Formula  Space group  Case  Method  Remark  Result
PdSbSe  P2₁3  r2SCAN structure  LAK  -  Fermi velocity averaged over the Fermi surface 4.47 ×10⁵ m/s
GaN(0001) with co-adsorbed H on surrounding sites  -  reaction H2(g) + C2H5* → H* + C2H6(g) (exchange with a surface group; the molecule's H atom bonds to the surface group's C atom, and the rest of the molecule stays on the surface) at a surface Ga atom, H on three top atoms in four, a neighbouring Ga bears H, 1.05 nm² cell  HSE06-D3(BJ)//r2SCAN+rVV10  not checked against measurements  reactant adsorption energy (negative if bound) -0.25 eV; reaction energy from separated reactants to separated products -0.05 eV; reaction energy from separated reactants to adsorbed products, before desorption -0.55 eV; desorption energy E_des (gaseous product) 0.50 eV
Mo(CO) adsorbed on Si-terminated tetragonal MoSi2(112)  -  -  rev-vdW-DF2  -  shortest Mo-Si distance (adsorbate Mo, surface Si) 2.46 angstrom; nearest-neighbor distance from adsorbate Mo to surface Mo 3.25 angstrom; d(Mo–C) in the adsorbate 2.02 angstrom; d(C–O) in the adsorbate 1.16 angstrom
Cu in place of one Ni atom 5.2 Å below the ferromagnetic Ni(100) surface  -  -  BEEF-vdW on rescaled rev-vdW-DF2 geometries  the same calculation in rev-vdW-DF2 missed its lab check on pure metals  substitution energy ΔE_sub (Cu source: solid Cu, Ni sink: bulk ferromagnetic Ni) 0.14 eV
gas-phase reaction AsH2(OMe) → AsH2 + OMe  -  -  PBE0-D3(BJ)  -  As-O bond length to the leaving ligand in the reactant 1.784 angstrom; total WMBO to the leaving ligand 0.84; relaxed force constant of the breaking bond 355 N/m; net Bader charge on the leaving group in the reactant -0.59 e; electronic dissociation energy to frozen fragments 285 kJ/mol
HfO₂  -  Hf primary knock-on atom (PKA), monoclinic baddeleyite structure, axes a < b < c, β = 99°, bonded to 7 O, 192-atom cell at 0 K, kicked about 3° off [100], 33° from pointing at a bonded neighbour, on a line that passes 1.1 Å from the O atom 1.7 Å ahead, one trajectory after a recoil of 14.3 eV  r2SCAN molecular dynamics  may be off, as a trajectory didn't conserve energy well  kinetic energy of the primary knock-on atom at 92.04 fs 0.73 eV; kinetic energy of the primary knock-on atom at 137.04 fs 0.14 eV; kinetic energy of the primary knock-on atom at 208.29 fs 0.56 eV; kinetic energy of the primary knock-on atom at 309.53 fs 1.90 eV; kinetic energy of the primary knock-on atom at 463.28 fs 0.02 eV; kinetic energy of the primary knock-on atom at 695.77 fs 0.06 eV
[Al(OH)(H₂O)₅]²⁺(aq)  -  octahedral, singlet  B3LYP-D4/C-PCM with no outer waters  -  O-H bond distance (most positive H) 0.972 angstrom; ZPE 368.6 kJ/mol; CN of Al 6
ytterbium-doped HfO₂ in the polar Pca2_1 phase, Yb on 18.8% of cation sites with compensating V_O on 4.69% of O sites  -  stress-free, one quasi-random Hf26Yb6O61 cell  HSE06  not checked against measurements; the polar phase is strongly distorted; a more distorted form of the stress-free polar phase is lower; 4f levels left out  theoretical band gap (counting any defect levels) 5.64 eV
gas-phase dissociative electron attachment e⁻ + GaMe2(Me-amd) → GaMe2 + Me-amd⁻  -  Me-amd: N,N'-dimethylacetamidinato  r2SCAN-D4//ωB97X-D3(BJ)  not checked against measurements  0 K thermochemical threshold energy 2.39 eV
substitutional Ti at the Si site 0.4 Å below the Sc-terminated ScSi(010) surface  -  axes c < a < b  RPBE on rescaled rev-vdW-DF2 geometries  the same calculation in rev-vdW-DF2 missed its lab check on pure metals; magnetic, but relaxed without spin  substitution energy E_sub (Ti on the Si site, elemental solid reference states) 2.74 eV
scandium-doped ZrO₂ in the polar Pca2_1 phase, Sc on 6.25% of cation sites with compensating V_O on 1.56% of O sites  -  stress-free, one quasi-random Zr30Sc2O63 cell  r2SCAN+rVV10  -  direction-averaged clamped-strain static permittivity 24.9; static dielectric constant along the long a axis at fixed strain 21.1; ε_22(0), electronic plus ionic, at fixed strain 26.1; static dielectric tensor component ε_33 at fixed strain, with 3 along the polar axis c 27.4
Ru_Ir in Ir(100) (site depth 1.8 Å)  -  -  RPBE on rescaled rev-vdW-DF2 geometries  the same calculation in rev-vdW-DF2 missed its lab check on pure metals; the real surface reconstructs, unlike this one  substitution energy E_sub (Ru on the Ir site, elemental solid reference states) -0.22 eV; solute segregation energy (zero at the corresponding site 3.8 Å deep, negative where this site is more stable) -0.11 eV
Ga-O bond breaking by H2O, with assistance from NH₃, in the water-solvated Ga(OH)₂(H₂O)-OGa(OH)₂(H₂O) cluster model of Ga₂O₃  -  3 further explicit waters, etchant at 1 mol/L, hydrolysis  ωB97M-V/SMD//B3LYP-D4  this method missed its lab check; the metal has fewer neighbors than in many solids, so may react far more easily than its film; the metal may hold too few waters; ωB97M-V's barriers on metals are below measured ones; forms with a further bridge, which can be much lower, were left out  in vacuo electronic energy contribution to the free energy of activation at 25 °C 31.1 kJ/mol; continuum solvation contribution to the Gibbs energy of activation at 25 °C -1.7 kJ/mol; ZPE correction to the activation free energy at 25 °C -0.7 kJ/mol; thermal enthalpy term ΔH‡_therm of the Gibbs energy of activation at 25 °C -3.3 kJ/mol; −TΔS‡ at 25 °C 6.4 kJ/mol
gaseous BH2(NMe2)  -  name: (dimethylamino)borane  binary-encounter-Bethe (BEB) theory on Hartree-Fock orbitals with an ωB97M-V threshold  not checked against measurements  total electron ionization cross section at 70 eV 9.99 Å²; total electron ionization cross section at 100 eV 9.77 Å²; total electron ionization cross section at 200 eV 7.76 Å²; total electron ionization cross section at 500 eV 4.55 Å²; total electron ionization cross section at 1000 eV 2.76 Å²
oxidation of the Ge–S bond in the GeS₂ cluster model GeH₂(OH)-SGeH₃ by H₂O₂ in aqueous solution  -  3 further explicit waters, etchant at 1 mol/L, multistep oxidation  PBE0-D3(BJ)/SMD//B3LYP-D4  this method missed its lab check; leaves out a competing branch in which the oxidant splits; B3LYP-D4 and ωB97M-V disagree, so the saddle may be misplaced  activation free energy at 25 °C (largest rise from the reactants or any earlier minimum) 135.2 kJ/mol; log10(k_Eyring/s⁻¹) per bond at 25 °C with 1 mol/L etchant -10.9
aqueous reaction of HF₂⁻ and NH₄⁺ with SiF₃-NHSiH₃ (a model cluster for Si3N4) that breaks the Si–N bond  -  3 further explicit waters, etchant at 1 mol/L, its parts already together, associative path  LC-ωPBE-D3(BJ)/SMD//B3LYP-D4  this method missed its lab check; no saddle was found, so a constrained structure stands in for it  free energy of the Si–N bond-breaking transition state TS4 relative to the isolated reactants at 25 °C -41.2 kJ/mol
vacant O site near the junction of GeO₂ with the (001) surface of Ge  -  5.1 Å into the amorphous GeO2 from interface 2, total charge 0, reaction: Ge-Ge + H2 → Ge-H + H-Ge  r2SCAN + transition-state theory with a kT/h prefactor  one path at one site in one model; may include a change elsewhere in the stack; not checked against measurements  log10 of the ZPE-corrected forward rate constant in s⁻¹ at 125 °C -7.0; log10 of the ZPE-corrected forward rate constant in s⁻¹ at 400 °C 1.4; log10 k_r (s⁻¹, ZPE-corrected, T = 125 °C) -17.2; log10 k_r (s⁻¹, ZPE-corrected, T = 400 °C) -4.7
amorphous 5:1:6 indium-gallium-zinc oxide  -  O atom (of a hydroxyl; neighbours Zn at 1.99 Å (which has 4 O), In at 2.28 Å (6 O), In at 2.38 Å (4 O); H at 0.975 Å; 0.97 Å from the defect) at interstitial H (charge -1; as a hydroxyl; nearest metals Zn at 2.4 Å, In at 2.6 Å, In at 2.8 Å, In at 2.9 Å and In at 3.1 Å)  HSE06 ΔSCF on r2SCAN geometries  a learned potential made the glass; metals trap two of the electrons, and in HSE06 such forms are almost never as stable as charge +1; includes a lasting rearrangement of the glass; without the cell's charged background, about 0.2 eV higher per unit of positive charge  O 1s BE shift vs. mean O BE of the defect-free film 1.51 eV
decomposition of surface-bound CH₃C to CH₂C* and H* on Ru/Si-terminated CsCl-type RuSi (110)  -  -  harmonic transition-state theory on optB88-vdW//rev-vdW-DF2  the same calculation in rev-vdW-DF2 missed its lab check on barriers  200 °C forward rate constant, log10(k/s⁻¹) 7.8; 300 °C forward rate constant, log10(k/s⁻¹) 8.6; 400 °C forward rate constant, log10(k/s⁻¹) 9.2; log10 of the reverse rate constant in s⁻¹ at 300 °C, per site at unit coverages 8.7
amorphous InZnO_x (In/Zn = 1/1)  -  O atom (neighbours Zn at 1.92 Å (which has 4 O), In at 2.18 Å (6 O), In at 2.23 Å (5 O), In at 2.38 Å (3 O); 3.76 Å from the defect) at an O vacancy (charge 0; the missing O was bonded to 2 In and 1 Zn; nearest metals In at 1.7 Å, Zn at 2.0 Å, In at 2.2 Å, In at 3.1 Å and Zn at 3.8 Å), 1 eV broadening, energy scale calibrated to ZnO's measured peak  r2SCAN with a full core hole  not checked against measurements; a learned potential made the glass  σ_peak (O K-edge absorption, 1st of 4 peaks) 1.06 Mb; O K-edge XANES peak height (absolute cross section, 2nd of 4 peaks) 0.85 Mb; O K-edge NEXAFS cross section at the 3rd of 4 maxima 0.61 Mb; O K-edge absorption cross section at the 4th of 4 peaks 0.52 Mb
5-layer stack of MoS2 in AbA BcB CaC BcB CaC stacking  -  sites lettered from the bottom, anions in capitals  r2SCAN+rVV10  not checked against measurements  average electrostatic potential at the atoms of layer 2 relative to those of layer 1 (layers numbered from the bottom) -46.9 mV; interlayer charge transfer (electrons moving from layer 1 up to layer 2) 1.68 ×10¹² cm⁻²; average electrostatic potential at the atoms of layer 3 relative to those of layer 2 (layers numbered from the bottom) -54.9 mV; interlayer charge transfer (electrons moving from layer 2 up to layer 3) 1.78 ×10¹² cm⁻²; average electrostatic potential at the atoms of layer 4 relative to those of layer 3 (layers numbered from the bottom) 53.9 mV; interlayer charge transfer (electrons moving from layer 3 up to layer 4) -1.80 ×10¹² cm⁻²
P21/c monoclinic phase of Hf₀.₅Zr₀.₅O₂ with Ba dopants at 3.12% of cation sites and charge-neutralizing O vacancies at 1.56% of sites  -  clamped to the polar phase's (111) plane at +3% biaxial strain, in its own lowest orientation, one quasi-random Zr16Hf15BaO63 cell  r2SCAN+rVV10  -  average effective coordination number of Ba 6.2; average bond length of Ba 2.582 angstrom; average effective coordination number of Hf 6.6; average bond length of Hf 2.127 angstrom; average effective coordination number of Zr 6.6; average bond length of Zr 2.141 angstrom
a (001) superlattice of rutile TiO2 and SiO2  -  2 and 2 cation planes in turn, stress-free, space group P21, the ideal rutile cell's axes a ≤ b  PBEsol  not checked against measurements; functionals disagree on whether it's polar; the cell is polar, so this may be a frozen ferroelectric's response; undoped rutile TiO2 comes out much too soft  ionic polarization calculated from formal charges 6.3 μC/cm2
an N dangling bond (backed by two Si) near the interface of nitrided SiO2 on Si0.75Ge0.25(110) strained to Si  -  0.2 Å into the Si0.75Ge0.25 from interface 2  r2SCAN  one site in one model; shallow levels aren't counted; the defect moves or rebonds away from this site  q(E_F = E_VBM), Si₀.₇₅Ge₀.₂₅ 1 e; stable charge q at the Si₀.₇₅Ge₀.₂₅ conduction-band edge Fermi level position 0.00 e
the gas-phase ligand exchange RhCl3 + AlI3 → RhCl2I + AlClI2  -  -  ωB97M-V//ωB97X-D3(BJ)  not checked against measurements; a ground state's spin is unsure  Δ_rH(298 K) -61.2 kJ/mol; Gibbs free energy of the products relative to the reactants at 100 °C and 1 bar -70.0 kJ/mol; Gibbs free energy of the products relative to the reactants at 200 °C and 1 bar -72.5 kJ/mol; Gibbs free energy of the products relative to the reactants at 300 °C and 1 bar -75.1 kJ/mol; Gibbs free energy of the products relative to the reactants at 400 °C and 1 bar -77.7 kJ/mol
unsupported (1̄11) nanosheet comprising 2 cationic layers of m-Hf₀.₅Zr₀.₅O₂ (P21/c)  -  Hf and Zr in alternate planes, with 4 H2O taken up on each face per 44 Å² cell  r2SCAN+rVV10  not checked against measurements; some molecules are loosely bound and turn easily; sensitive to the arrangement of H; the k-mesh can miss a band edge  mean ionization potential (IP) of the top and bottom surfaces 5.54 eV; E_ea averaged over the two sides 0.93 eV; theoretical band gap (counting any surface states) 4.62 eV
bare Ge(001)-2×1 surface  -  reaction GeH4(g) → GeH3* + H* (dissociative adsorption) at neighbouring atoms of two dimers in one row (bare Ge and bare Ge), 2.56 nm² cell  rev-vdW-DF2//r2SCAN+rVV10  not checked against measurements  reactant adsorption energy (negative if bound) -0.31 eV; reaction energy relative to the separated reactants -1.12 eV
H-covered 4H-SiC(0001̄) with bilayer steps, apart from the reacting sites  -  reaction PH2* → PH* + H* (decomposition of an adsorbed fragment; the group's H moves to a surface Si atom that is two bonds from its site) at two neighbouring atoms of a step's edge (Si-PH2 and bare Si), 2.62 nm² cell  rev-vdW-DF2//r2SCAN+rVV10  r2SCAN+rVV10 missed its lab check on barriers  activation energy 0.35 eV; reverse barrier 0.59 eV
Hf-doped SrTiO₃ perovskite (1 Hf replacing Ti per 4 f.u.)  -  (001) film at +3% biaxial strain, space group P2  PBEsol  not checked against measurements; for one orientation of the dopants; its symmetry isn't settled  strain energy with respect to the stress-free structure 83.4 meV per formula unit; average biaxial stress (+ tensile, − compressive) 5.9 GPa
gas-phase dissociative ionization e⁻ + SiHEt → SiH + C2H5⁺ + 2 e⁻  -  -  CCSD(T)//ωB97X-D3(BJ)  not checked against measurements  0 K thermochemical threshold energy 11.00 eV
amorphous 2:1:3 indium-gallium-zinc oxide  -  O atom (bonded to 1 In and 2 Zn; to 2 In and 2 Zn without the defect; 3.47 Å from the defect) at interstitial H (charge +1; as a hydroxyl; nearest metals Zn at 2.3 Å, Zn at 2.4 Å, Ga at 2.5 Å, In at 2.9 Å and In at 2.9 Å)  HSE06 on r2SCAN geometries  such values missed their lab check; a learned potential made the glass; the sign means little, as η is near 1  ¹⁷O C_Q -2.76 MHz
a-Al₂O₃ with an OH site density of 7.2 sites/nm²  -  reaction CoCp(CO)2 → Co(CO)2* + C5H5* (CoCp(CO)2 = dicarbonyl(cyclopentadienyl)cobalt), 1.11 nm² cell  optB88-vdW//r2SCAN+rVV10  r2SCAN+rVV10 missed its lab check on barriers; a higher saddle may lie on the way; one patch of a glass that a learned potential made; other bonds change too; the saddle covers only part of the step; the slab has a lower form  ΔE‡ relative to the separated reactants 1.28 eV